Calculated properties

MGGAC gives the point defect V_Bi^{0} (site 2 of 2) in Bi3AsSe2 (C2/c) (36-atom cell) (remark: doubtful: the cells may differ in a second way, such as a distortion that only some of them made, so their differences needn't come from the stated change) a near-Fermi-level density of states (DOS, window half-width ≈ 0.4 eV) of 0.350 states/eV per atom.